First-principles data

[r2SCAN+rVV10] bare amorphous Al2O3, reaction Hf(NEtMe)4 → Hf(NEtMe)3* + NEtMe* (Hf(NEtMe)4 = tetrakis(ethylmethylamido)hafnium), 1.11 nm² cell (remark: an unconfirmed saddle; crowded by its periodic images; one patch of a glass that a learned potential made): Bader charge of the reacting Al atom at the transition state = 2.56 e, Bader charge of the reacting O atom at the transition state = -1.67 e, Bader charge of the reacting Hf atom at the transition state = 2.49 e, Bader charge of the reacting N atom at the transition state = -1.47 e
[r2SCAN+rVV10] ZnEt2 adsorbed on β-Si3N4(0001) with 6.0 NH2 and 6.0 NH per nm², 0.67 intact molecules per nm² (remark: not checked against measurements): adsorption energy, negative when adsorption is favourable = -0.75 eV
[r2SCAN+rVV10] HF/fluorinated In2O3(111) (bixbyite, 4.5 HF per nm² adsorbed on a surface with 3.4 bridging F per nm²), 1.78 nm^2 surface supercell (remark: a rebuilt layer, which a real surface needn't reach): broken backbonds per supercell = 10
[r²SCAN] low-density amorphous InGaZnO4 (5.24 g/cm³), Ga atom (with a share of the trapped electrons; neighbours O at 1.86, 1.89 and 1.97 Å; nearest metal Zn at 2.49 Å; 1.37 Å from the defect) at an O vacancy (charge 0; the missing O was bonded to 1 In, 1 Ga and 1 Zn; nearest metals Ga at 1.4 Å, Zn at 1.8 Å, In at 2.2 Å, Zn at 3.0 Å and In at 3.5 Å) (remark: not checked against measurements; a learned potential made the glass; with the core hole its sign may differ): initial-state gallium 1s core-electron binding energy minus its mean value in the film without defects = -0.09 eV, defect-induced initial-state shift in the Ga 1s binding energy of the same atom = 0.15 eV
[PBEsol on r2SCAN+rVV10 geometries] antipolar Pbca ZrO2 (100) slab in vacuum (2 cation layers), Miller indices referred to a 10.1 × 5.3 × 5.1 Å cell, clean surface (remark: not checked against measurements): γ_surf (mean of both faces) = 1.57 J/m², relative energy ΔE referenced to monoclinic P21/c bulk = 1351.5 meV per cation, relative energy of the parent bulk polymorph, referenced to bulk monoclinic P21/c = 41.0 meV per cation, abs(E_vac(top face) − E_vac(bottom face)) = 0.00 eV
[ωB97X-D3(BJ)] gaseous MnO3, name: manganese trioxide: E_ZPE = 0.239 eV
[LAK + Boltzmann transport with a constant relaxation time] B2CaRh2 (space group Fddd), relaxed using the r2SCAN functional, a the shortest axis and c the longest (remark: the same calculation in r2SCAN missed its lab check on Hall coefficients for a constant mean free path): ordinary low-field Hall coefficient RH for B ∥ a at 295 K (negative for electrons) = 16.9 ×10⁻¹⁰ m³/C, ordinary low-field Hall coefficient RH for B ∥ b at 295 K (negative for electrons) = 3.47 ×10⁻¹⁰ m³/C, ordinary part of the weak-field Hall coefficient at 295 K for H//c (RH < 0 if electron-like) = -8.17 ×10⁻¹⁰ m³/C, ordinary Hall coefficient R0 in the weak-field limit at 295 K, averaged over directions (negative for electron-like carriers) = 4.08 ×10⁻¹⁰ m³/C
[HSE06 ΔSCF on r2SCAN geometries] elemental silicon, nearest-neighbor Al_Si–N_Si pair, charge 0, atom: Si with 1 N at 1.97 Å and 3 Si at 2.39 to 2.42 Å, 2.0 Å from the defect (remark: such values missed their lab check; one k-point can split like atoms by about 0.3 eV; the frozen core may make Si's shifts 10 to 20% too large): binding-energy shift of the Si 2p photoemission peak from its position in the defect-free material = 1.24 eV
[LDA] wurtzite AlN alloyed with Ca and Si at 16.7% and 16.7% of the cation sites, respectively, (0001)-oriented film at -3% biaxial strain, single Al32Ca8Si8N48 special quasirandom structure, monodomain (remark: not checked against measurements): piezoelectric modulus e31 = -0.79 C/m², piezoelectric modulus e15 = -0.64 C/m², e31,f = -1.04 C/m²
[r2SCAN + Boltzmann transport] Al-terminated θ-CuAl2(001) with one adsorbed C atom per cell, 144 Å² surface cell (remark: this method missed its lab check on pure metals): non-specularity 1 − p of electron scattering (0 if specular) = 0.500, (ρ_film − ρ0)·t/2 for a thick film with two identical surfaces = 9.96 μΩ cm nm, defect cross-section for diffuse scattering = 46.1 Å², Δ(ρt)/nd with nd in nm⁻² (clean surface as reference) = 9.18 μΩ cm nm
[DD-r2SCAN] hexagonal lanthanum sesquioxide (space group P-3m1), Zn_La, spin state with total moment 2 μB for defect charge +1 and 1 μB for defect charge 0 (remark: the same atoms are lower as another defect; the host also self-traps holes; such values missed their lab check): vertical excitation energy from the VBM to the defect level, initial charge state +1 = 2.37 eV
[r2SCAN+rVV10] ZnEt2 adsorbed on fluorinated bixbyite Y2O3(111), with 3.1 bridging F per nm², 0.52 intact molecules per nm²: Q_Bader(adsorbate), net = -0.09 e, vacuum-level change caused by the adsorbate = 0.06 eV